DFT results

Calculations on the (0001) surface plane of Zr16Cd5Ga5N8 (R3m) with r²SCAN yield a surface energy of 0.91 J/m2.